Computed values

compound	space group	method	result
Pr7Pt3	P6_3mc	r²SCAN	average volume of praseodymium atoms by Bader partitioning 27.8 Å³; average volume of platinum atoms by Bader partitioning 34.4 Å³
PSe	C2/m	HSE06	calculated Eg (direct) 1.81 eV; calculated band gap including spin-orbit coupling 1.39 eV
Sc2Ti2Ge2C	I4/mmm	r²SCAN	local magnetic moment on Sc 0.15 μ_B; local magnetic moment on Ti 0.35 μ_B; local magnetic moment on Ge -0.05 μ_B; local magnetic moment on C -0.07 μ_B
Ba5RhAg2	C2/c	r²SCAN	PDOS(EF) of barium 5d orbitals per eV per atom of Ba 0.79; PDOS(EF) of rhodium 4d orbitals per eV per atom of Rh 0.17; PDOS(EF) of silver 4d orbitals per eV per atom of Ag 0.018
C14H18CuMo4N10O13	P-1	r²SCAN+rVV10	conduction-band effective mass 12.00 m_0
C8H12FNO4S	P-1	r²SCAN+rVV10	hole effective mass mh* at 4° from [100] 3.3 m_0; hole mass 6° off the ab-plane normal 10 m_0
Rb2NaMnI6	R-3m	HSE06	calculated band gap Eg 0.0 eV
Zr10MoBi5	I422	r²SCAN	Mo-site Vzz 7.39 ×10²¹ V/m²; asymmetry parameter η of the Mo EFG tensor 0.00; unsigned quadrupole coupling constant (QCC) of Mo 3.93 MHz; highest nuclear quadrupole resonance frequency of molybdenum 1.18 MHz
AgF2	Cmce	r²SCAN+rVV10 shifted to the HSE06 gap	index of refraction for a-polarized light (589 nm) 2.81; b-axis refractive index at 589 nm 1.77; refractive index at 589 nm for light polarized along c 2.65
Nb3AuZn	P213	r²SCAN	ε″ (interband, 0.5 eV) 109; ε″ (interband, 0.75 eV) 77; ε″ (interband, 1 eV) 60; ε″ (interband, 1.25 eV) 50; ε″ (interband, 1.5 eV) 43; ε″ (interband, 2 eV) 29
SrNiRhAs2	P4/nmm	r²SCAN	hyperbolic bandwidth 0.00 eV; absorptive part ε2 of the interband dielectric function averaged from 800 to 2500 nm 29
Pd15Bi4Sb	P4/mmm	r²SCAN	product of resistivity and electron mean free path along the least favourable axis 14.8 ×10⁻¹⁶ Ω m²
SrPt5Al2	Immm	r²SCAN	bare plasma frequency ωpl 4.69 eV; Fermi-surface rms average of vF 7.14 ×10⁵ m/s; ρ0λ product 17.2 ×10⁻¹⁶ Ω m²; min. plasma freq. 3.66 eV; largest principal value of ωp 5.34 eV; resistivity–mean free path product along the best axis 13.5 ×10⁻¹⁶ Ω m²
GdV2Al20	Fd-3m	r²SCAN	net spin moment 0.0 μB per atom
Mg2AlSbO6	R3	r²SCAN	average volume of magnesium atoms by Bader partitioning 4.6 Å³; average volume of aluminum atoms by Bader partitioning 3.3 Å³; average volume of antimony atoms by Bader partitioning 8.9 Å³; average volume of oxygen atoms by Bader partitioning 13.1 Å³
C12H14O6	C222_1	r²SCAN+rVV10	average QTAIM charge of C 0.44 e; average QTAIM charge of H 0.14 e; average QTAIM charge of O -1.21 e